CaPdAuAg [I-4m2, tetragonal] by r2SCAN+SOC -> formation energy -0.5 eV atom⁻¹